Calculations on Pd impurity at the Σ9 (114)[1$\bar{1}$0] symmetric tilt grain boundary in body-centered cubic Mo (area per solute atom of 0.84 nm²) with DFT-r2SCAN (remark: only its sign was checked against measurements) yield a solute-induced change in the work of separation per solute atom in the Rice-Wang model, solute staying where cleavage leaves it (negative = embrittling) of -0.79 eV and a W$_{sep}$(segregated) − W$_{sep}$(clean), as-cleaved solute position of -0.15 J m⁻².
Calculations on Sb at the Σ5 (210)[001] symmetric tilt grain boundary in fcc Cu (one solute atom per 0.86 nm²) with DFT-r2SCAN (remark: only its sign was checked against measurements) yield a ΔW$_{sep}$ per solute atom (Rice-Wang), solute at the most stable site of either fracture surface, negative for embrittlement of -1.45 eV and a change in work of separation per unit area (solute at its most stable site on either fracture surface) of -0.27 J m⁻².
Calculations on H segregating to the (21$\bar{3}$1) twin boundary of hexagonal close-packed Ru (area per solute atom of 0.93 nm²) with DFT-PBEsol (remark: only its sign in r2SCAN was checked against measurements) yield a ΔW$_{sep}$ per solute atom (Rice-Wang), solute at the most stable site of either fracture surface, negative for embrittlement of -0.52 eV.